Computed values

- 4H-SiC in P63mc, Ga migration by the vacancy mechanism, path: the lowest for long-range travel within one plane, on Si's site, paired with a vacancy of Si, charge -1: hybrid DFT (HSE06) (remark: a rival form or path lies close; the pair may not be bound; not checked against measurements) pressure derivative of the migration barrier, dE_m/dP 11.0 Å³
- HfZrO4 in Pc, Cr migration by the interstitial mechanism, an ordered alloy, path: the lowest for long-range travel along one line, charge 0: DFT (r2SCAN) (remark: a change of spin could lower the barrier; a rival form or path lies close; not checked against measurements) pressure derivative of the migration barrier, dE_m/dP 5.9 Å³
- cubic diamond (C), interstitial Zr (Zr_{i}) diffusion, path: the lowest for long-range travel, charge 0: DFT (PBEsol) (remark: depends on the cell's size; the same calculation in r2SCAN missed its lab check) pressure derivative of the migration barrier, dE_m/dP -0.9 Å³, minimum ∂Em/∂ε_biax over orientations, (001) plane, tensile strain positive -262 meV/%, biaxial strain sensitivity of the activation energy for migration, (001) plane, tension positive, signed maximum over orientations 524 meV/%, lower limit over orientations of the slope of hopping barrier versus tensile strain, uniaxial loading along [110] -358 meV/%, maximum strain derivative of the migration barrier over orientations, uniaxial stress along [110] (tensile strain positive) 305 meV/%
- Si, interstitial C (C_{i}) diffusion, path: the lowest for long-range travel, charge 0: hybrid DFT (HSE06) (remark: the same calculation in r2SCAN missed its lab check) pressure derivative of the migration barrier, dE_m/dP -5.2 Å³, minimum ∂Em/∂ε_biax over orientations, (001) plane, tensile strain positive -91 meV/%, biaxial strain sensitivity of the activation energy for migration, (001) plane, tension positive, signed maximum over orientations 105 meV/%, lower limit over orientations of the slope of hopping barrier versus tensile strain, uniaxial loading along [110] -52 meV/%, maximum strain derivative of the migration barrier over orientations, uniaxial stress along [110] (tensile strain positive) 96 meV/%
- ferroelectric orthorhombic HfO2, interstitial S (S_{i}) diffusion, path: the lowest for long-range travel along one line, charge -2: DFT (PBEsol) (remark: a rival form or path lies close; not checked against measurements) pressure derivative of the migration barrier, dE_m/dP -0.4 Å³, ∂Em/∂ε_biax in the (001) plane, tensile strain positive 38 meV/%, strain derivative of the migration barrier for uniaxial stress along [100] (tensile strain positive) -25 meV/%
- α-Al2O3 in R-3c, O-vacancy-assisted migration of O-site C, path: the lowest for long-range travel, charge 0: DFT (r2SCAN) (remark: a rival form or path lies close; not checked against measurements) pressure derivative of the migration barrier, dE_m/dP 4.1 Å³, ∂Em/∂ε_biax in the (001) plane, tensile strain positive -393 meV/%, lower limit over orientations of the slope of hopping barrier versus tensile strain, uniaxial loading along [100] -247 meV/%, maximum strain derivative of the migration barrier over orientations, uniaxial stress along [100] (tensile strain positive) -1 meV/%